Calculated properties

Compound  Space group  System  Theory  Remark  Result
the reaction Ta(NH)I3* → TaNI3* + H* on N-terminated ε-TaN(10-11)  -  -  harmonic transition-state theory on r²SCAN+rVV10//rev-vdW-DF2  the same calculation in rev-vdW-DF2 missed its lab check on barriers; a pose with a barely broken bond is lower; further bonds break past the saddle  log10 of the forward rate constant in s⁻¹ (200 °C) 2.0; log10 of the forward rate constant in s⁻¹ (300 °C) 3.9; log10 of the forward rate constant in s⁻¹ (400 °C) 5.2
tantalum impurity at the CSL Σ9 (221)[1-10] symmetric tilt boundary in fcc rhodium  -  most stable site, one solute atom per 0.87 nm²  r2SCAN  -  shortest Ta-Rh distance from the solute 2.64 Å; Bader charge of the Ta solute 1.64 e; Voronoi volume of the Ta solute 13.9 Å³
amorphous indium gallium zinc oxide with an atomic ratio of In:Ga:Zn = 2:3:1  -  In atom (neighbours O at 2.08, 2.17, 2.19, 2.27 and 2.47 Å; nearest metal Ga at 2.97 Å; 1.94 Å from the defect) at an O vacancy with one H 2.3 Å away (charge 0; as H on metal; the missing O was bonded to 2 In and 1 Ga; the metals nearest to the vacant site are Ga at 1.6 Å, In at 1.9 Å, In at 3.3 Å, In at 3.4 Å and Ga at 3.6 Å)  LAK on r²SCAN geometries  a learned potential made the glass; this form is never the stable one in HSE06  net s spin on the atom (in its PAW sphere) 0.065 electrons; net p spin on the atom (in its PAW sphere) 0.064 electrons; net d spin on the atom (in its PAW sphere) 0.013 electrons
o-HfO₂  Pca2₁  La-H pair (La_Hf–Hᵢ), charge -2, C1 symmetry, local vibrational mode: the 2nd highest of 3  RPBE at r²SCAN's lattice  -  harmonic wavenumber 1136 cm-1
gas-phase reaction Sn(CH₃)₂(NH₂)₂ + NH₃ → Sn(CH₃)(NH₂)₃ + CH₄  -  -  PBE0-D3(BJ)//ωB97X-D3(BJ)  the same calculation in ωB97M-V missed its lab check on activation energies  activation enthalpy at 298 K (from separated reactants, singlet path) 144.9 kJ/mol
OH-terminated SiO₂(101) (α-cristobalite, single silanols, 4.9 OH nm⁻²)  -  etch step (*O)3SiCl + HCl(g) + H2O(g) → (*O)2SiCl2 + *OH + H2O(g) (HCl breaking the Si-O back bond, with H2O as the proton's relay), 1.63 nm² cell  HSE06-D3(BJ)//r²SCAN+rVV10 with a ωB97M-V cluster correction  not checked against measurements  reaction energy (from the separated reactants to the separated products) 0.93 eV; reaction energy (from the separated reactants to the adsorbed products, before desorption) 0.60 eV
zinc-blende SiGe  F-43m  Y dopant on a Si site (Y_Si), an ordered alloy, charge 0, spin 1/2, about Cs symmetry, nucleus: Si with 4 Ge at 2.37 to 2.42 Å, 2.37 Å from the atom with the most spin, mean of 2 alike  PBEsol on HSE06 geometries  sensitive to the k-mesh; the isotropic part lacks core polarization  isotropic ²⁹Si hyperfine coupling a -24.3 MHz; axial ²⁹Si hyperfine coupling b (A∥ = a + 2b) -1.66 MHz
Os  P6₃/mmc  tin impurity atoms dissolved  PBEsol on r²SCAN geometries  the same calculation in r2SCAN missed its lab check on differences between solutes  equilibrium activation energy of diffusion by vacancies, from its most stable site 6.06 eV
rutile SnO₂  P4₂/mnm  Hg dopant on a Sn site (Hg_Sn), charge -1, spin 1/2, about C2h symmetry, nucleus: Sn with 6 O at 2.03 to 2.08 Å, 3.74 Å from the atom with the most spin, mean of 4 alike  PBEsol on HSE06 geometries  -  net spin on the atom (in its Voronoi cell) 0.002 electrons
reaction HCOOH* → HCO* + OH* on Ru(0001) precovered with 1.9 (MeCp) per nm²  -  1.59 nm² cell  optB88-vdW//rev-vdW-DF2  the same calculation in rev-vdW-DF2 missed its lab check on clean surfaces' barriers; the clean surface's cell may differ in width  energy of the transition state less that on the clean surface, both relative to the gas 0.02 eV
4H-SiC  -  Ti-O pair (Ti_Si–Oᵢ), 4H polytype, charge -1, spin 1/2, on the quasi-cubic site of Si, about Cs symmetry, nucleus: Ti with 1 O at 1.95 Å and 4 C at 2.03 to 2.08 Å, part of the defect and with the most spin  DD-PBE0 on HSE06 geometries  transition-metal guests' couplings missed their lab check; this charge is never the stable one; sensitive to the k-mesh; rough, as it's sensitive to the k-mesh; the orbital term is left out, and may be large  axial ⁴⁷Ti hyperfine coupling b (A∥ = a + 2b) -9.41 MHz
gaseous Mo(CO)4(PF3)  -  name: tetracarbonyl(trifluorophosphine)molybdenum  G0W0@ωB97X-D3(BJ)//ωB97X-D3(BJ)  not checked against measurements  binding energy of occupied level 1 (counted from the highest, with levels of like energy grouped) 8.4 eV; binding energy of occupied level 2 (counted from the highest, with levels of like energy grouped) 8.5 eV; binding energy of occupied level 3 (counted from the highest, with levels of like energy grouped) 12.5 eV; binding energy of occupied level 4 (counted from the highest, with levels of like energy grouped) 14.0 eV; binding energy of occupied level 5 (counted from the highest, with levels of like energy grouped) 14.6 eV; binding energy of occupied level 6 (counted from the highest, with levels of like energy grouped) 15.2 eV
wurtzite GaN alloyed with Ca and Zr at 8.33% and 8.33% of the cation sites, respectively  -  (0001) film at 0% biaxial strain, one quasi-random Ga40Ca4Zr4N48 cell, lowest unconstrained path found for polarization reversal in 48 formula units  r²SCAN+rVV10  not checked against measurements  switching barrier 93.8 meV per formula unit
Ni₃Si  Pm-3m  Na dopant on a Ni site (Na_Ni)  r2SCAN  not checked against measurements  solution energy (against bulk Na and bulk Ni) 3.09 eV
atomic P adsorbed on Mo/Si-terminated tetragonal MoSi2(110)  -  -  rev-vdW-DF2  -  shortest bond from adsorbate P to surface Si 2.24 Å; shortest bond from adsorbate P to surface Mo 2.85 Å
initially clean TiN(100) in which N is replaced by 3 F, 2.8 per square nanometre  -  recoil ejection of F from the surface, kick along the outward normal to the F atom, which has 4 F-Ti bonds to the surface and lies 2.13 Å below the highest atom, 0.71 nm² cell at 0 K, one trajectory after a recoil of 7.93 eV  r²SCAN molecular dynamics  the fragment may still share charge with the slab where its flight was stopped  force pulling the F back (at 54.36 fs) 0.73 eV/Å; force pulling the F back (at 65.52 fs) 0.09 eV/Å